| crystal | case | functional | remark | initial-state Zn 1s core-level binding energy shift relative to the Zn average in the defect-free film [eV] | initial-state chemical shift of the Zn 1s XPS binding energy from the same atom's defect-free value [eV] |
|---|---|---|---|---|---|
| low-density a-InGaZnO4 (ρ = 5.53 g/cm³) | Zn atom (bonded to 4 O; 2.86 Å from the defect) at interstitial H (charge -1; as H on metal; nearest metals Zn at 1.6 Å, Zn at 1.7 Å, Zn at 2.5 Å, Zn at 2.9 Å and Zn at 3.1 Å) | r2SCAN meta-GGA | not checked against measurements; a learned potential made the glass; usually not the lowest form at this charge; includes a lasting rearrangement of the glass; without the cell's charged background, about 0.2 eV higher per unit of positive charge; with the core hole its sign may differ | -0.19 | -0.41 |